BBa₂GaK₂O₆ (space group Cm)
functional: HSE
remark: doubtful: the cell and its end members may not have kept one structure
KBaBO₃–KBaGaO₃ mixing energy (C2/m endmembers as reference): 33.82 meV per atom